First-principles data

[PBEsol] V₂CoAl (space group I4/mmm, No. 139): lattice constant a = 4.021 Å, lattice constant c = 12.18 Å
[r2SCAN] cadmium tin arsenide (space group P4̄m2, No. 115), Si-for-As substitution (Si_As), 1-in-16 replacement: lattice constant a = 4.246 Å, lattice constant c = 6.276 Å, mean distance from the doped site to its 4 nearest neighbours = 2.571 Å, change in volume per atom = -0.321 %
[r2SCAN+rVV10] Pb2HgS2I2 (space group C2/m): lattice constant a = 13.93 Å, lattice constant b = 4.398 Å, lattice constant c = 9.108 Å
[r2SCAN] Hf₂S₃ (space group R3̄, No. 148): lattice constant a = 6.193 Å, lattice constant c = 18.32 Å